Computed values

Q: What does DFT (r2SCAN) give for In4TiMg2 (space group I4/mmm)?
A: The avg. Bader vol. (Mg) is 7.2 Å^3, the avg. Bader vol. (Ti) is 14.5 Å^3 and the avg. Bader vol. (In) is 32.5 Å^3.

Q: What does DFT (r2SCAN) give for Cr2Pt9Sb (space group P4/mmm)?
A: The avg. Bader vol. (Cr) is 9.5 Å^3, the avg. Bader vol. (Pt) is 16.8 Å^3 and the avg. Bader vol. (Sb) is 14.9 Å^3.

Task: estimate the r2SCAN+U+rVV10 result for VCa3Cl8 (space group R-3m).
Answer: avg. Bader vol. (Ca) 13.1 Å^3, avg. Bader vol. (V) 11.9 Å^3 and avg. Bader vol. (Cl) 32.2 Å^3

Task: estimate the DFT (r2SCAN) result for In3TaTi4 (space group I4/mmm).
Answer: avg. Bader vol. (Ti) 12.8 Å^3, avg. Bader vol. (Ta) 24.1 Å^3 and avg. Bader vol. (In) 24.0 Å^3

Q: What does DFT (r2SCAN) give for Mg2Ag2SeO6 (space group C2/m)?
A: The avg. Bader vol. (Ag) is 21.7 Å^3, the avg. Bader vol. (Mg) is 4.6 Å^3, the avg. Bader vol. (Se) is 6.4 Å^3 and the avg. Bader vol. (O) is 13.5 Å^3.

Q: What does DFT (r2SCAN) give for IrNi3Ca2 (space group R-3m)?
A: The avg. Bader vol. (Ca) is 12.3 Å^3, the avg. Bader vol. (Ni) is 15.5 Å^3 and the avg. Bader vol. (Ir) is 22.9 Å^3.

Task: estimate the DFT (r2SCAN) result for Ag2RbAsO4 (space group I-42m).
Answer: avg. Bader vol. (Rb) 22.3 Å^3, avg. Bader vol. (Ag) 20.1 Å^3, avg. Bader vol. (As) 7.9 Å^3 and avg. Bader vol. (O) 14.2 Å^3

Q: What does DFT (r2SCAN) give for SnTi5 (space group P-62m)?
A: The avg. Bader vol. (Ti) is 15.9 Å^3 and the avg. Bader vol. (Sn) is 27.4 Å^3.

Q: What does DFT (r2SCAN) give for Al2Ga3Ca2 (space group C2/m)?
A: The avg. Bader vol. (Ca) is 14.9 Å^3, the avg. Bader vol. (Ga) is 26.0 Å^3 and the avg. Bader vol. (Al) is 19.5 Å^3.

Task: estimate the r2SCAN+rVV10 result for Rb2NbS3 (space group P-1).
Answer: avg. Bader vol. (Rb) 29.1 Å^3, avg. Bader vol. (Nb) 15.7 Å^3 and avg. Bader vol. (S) 38.0 Å^3

Task: estimate the DFT (r2SCAN) result for Sc10Ge4N3 (space group I4/mmm).
Answer: avg. Bader vol. (Sc) 11.5 Å^3, avg. Bader vol. (Ge) 34.3 Å^3 and avg. Bader vol. (N) 13.6 Å^3

Q: What does r2SCAN+rVV10 give for Tl2Sc2PaSe6 (space group C2/m)?
A: The avg. Bader vol. (Tl) is 31.6 Å^3, the avg. Bader vol. (Sc) is 10.9 Å^3, the avg. Bader vol. (Pa) is 21.0 Å^3 and the avg. Bader vol. (Se) is 34.4 Å^3.

Q: What does DFT (r2SCAN) give for SnAu2Ca8 (space group C2/m)?
A: The avg. Bader vol. (Ca) is 19.3 Å^3, the avg. Bader vol. (Au) is 63.4 Å^3 and the avg. Bader vol. (Sn) is 70.4 Å^3.

Task: estimate the r2SCAN+rVV10 result for La8GeSb3Te4 (space group R-3m).
Answer: avg. Bader vol. (La) 24.6 Å^3, avg. Bader vol. (Ge) 39.0 Å^3, avg. Bader vol. (Sb) 43.7 Å^3 and avg. Bader vol. (Te) 43.9 Å^3

Q: What does DFT (r2SCAN) give for Zr5NbN6 (space group C2/m)?
A: The avg. Bader vol. (Zr) is 11.2 Å^3, the avg. Bader vol. (Nb) is 12.8 Å^3 and the avg. Bader vol. (N) is 12.2 Å^3.

Task: estimate the r2SCAN+rVV10 result for Bi7Nd3 (space group Immm).
Answer: avg. Bader vol. (Nd) 22.1 Å^3 and avg. Bader vol. (Bi) 35.9 Å^3

Task: estimate the DFT (r2SCAN) result for GaZnCuPd (space group F-43m).
Answer: avg. Bader vol. (Pd) 17.2 Å^3, avg. Bader vol. (Cu) 12.5 Å^3, avg. Bader vol. (Zn) 11.6 Å^3 and avg. Bader vol. (Ga) 12.9 Å^3

Q: What does DFT (r2SCAN) give for CuPtRhSc (space group F-43m)?
A: The avg. Bader vol. (Sc) is 9.2 Å^3, the avg. Bader vol. (Rh) is 17.9 Å^3, the avg. Bader vol. (Pt) is 20.7 Å^3 and the avg. Bader vol. (Cu) is 11.7 Å^3.

Task: estimate the DFT (r2SCAN) result for Sn2FeLa8 (space group C2/m).
Answer: avg. Bader vol. (La) 29.3 Å^3, avg. Bader vol. (Fe) 26.2 Å^3 and avg. Bader vol. (Sn) 41.5 Å^3

Task: estimate the r2SCAN+rVV10 result for In5Ca3Br12 (space group P-62m).
Answer: avg. Bader vol. (Ca) 13.6 Å^3, avg. Bader vol. (In) 27.5 Å^3 and avg. Bader vol. (Br) 36.8 Å^3

Q: What does r2SCAN+rVV10 give for HgPbI2 (space group R3m)?
A: The avg. Bader vol. (Pb) is 26.6 Å^3, the avg. Bader vol. (Hg) is 46.4 Å^3 and the avg. Bader vol. (I) is 46.7 Å^3.

Task: estimate the DFT (r2SCAN) result for TiNbMoGa (space group P4mm).
Answer: avg. Bader vol. (Ti) 10.8 Å^3, avg. Bader vol. (Nb) 15.8 Å^3, avg. Bader vol. (Mo) 19.4 Å^3 and avg. Bader vol. (Ga) 18.5 Å^3

Task: estimate the DFT (r2SCAN) result for GaNi2La4Ge4 (space group C2/m).
Answer: avg. Bader vol. (La) 22.8 Å^3, avg. Bader vol. (Ni) 16.4 Å^3, avg. Bader vol. (Ga) 27.4 Å^3 and avg. Bader vol. (Ge) 23.3 Å^3

Q: What does DFT (r2SCAN) give for AgBiO5As (space group C2/c)?
A: The avg. Bader vol. (Ag) is 20.0 Å^3, the avg. Bader vol. (Bi) is 15.3 Å^3, the avg. Bader vol. (As) is 8.1 Å^3 and the avg. Bader vol. (O) is 15.3 Å^3.

Task: estimate the DFT (r2SCAN) result for SnCu8S8 (space group P-4m2).
Answer: avg. Bader vol. (Cu) 12.7 Å^3, avg. Bader vol. (Sn) 18.3 Å^3 and avg. Bader vol. (S) 22.6 Å^3

Task: estimate the DFT (r2SCAN) result for ZrCsF5 (space group P4/mmm).
Answer: avg. Bader vol. (Cs) 36.4 Å^3, avg. Bader vol. (Zr) 9.9 Å^3 and avg. Bader vol. (F) 17.8 Å^3

Q: What does r2SCAN+rVV10 give for C12H8N6O2S (space group C2/c)?
A: The avg. Bader vol. (C) is 10.5 Å^3, the avg. Bader vol. (H) is 6.2 Å^3, the avg. Bader vol. (O) is 17.4 Å^3, the avg. Bader vol. (N) is 13.0 Å^3 and the avg. Bader vol. (S) is 4.4 Å^3.

Q: What does DFT (r2SCAN) give for Sc5Mg2Rh2Ag (space group P4/mbm)?
A: The avg. Bader vol. (Sc) is 13.8 Å^3, the avg. Bader vol. (Mg) is 16.9 Å^3, the avg. Bader vol. (Rh) is 37.5 Å^3 and the avg. Bader vol. (Ag) is 34.0 Å^3.

Task: estimate the DFT (r2SCAN) result for IrMo3V4 (space group P4/mmm).
Answer: avg. Bader vol. (V) 10.1 Å^3, avg. Bader vol. (Mo) 17.0 Å^3 and avg. Bader vol. (Ir) 21.4 Å^3

Task: estimate the DFT (r2SCAN) result for Al2Fe6B (space group Fm-3m).
Answer: avg. Bader vol. (Fe) 13.2 Å^3, avg. Bader vol. (Al) 8.9 Å^3 and avg. Bader vol. (B) 9.0 Å^3

Q: What does r2SCAN+rVV10 give for SrTeSe2 (space group Pmn2_1)?
A: The avg. Bader vol. (Sr) is 20.2 Å^3, the avg. Bader vol. (Te) is 33.9 Å^3 and the avg. Bader vol. (Se) is 35.8 Å^3.

Task: estimate the DFT (r2SCAN) result for Au2USi2 (space group I4/mmm).
Answer: avg. Bader vol. (U) 21.5 Å^3, avg. Bader vol. (Au) 20.8 Å^3 and avg. Bader vol. (Si) 15.3 Å^3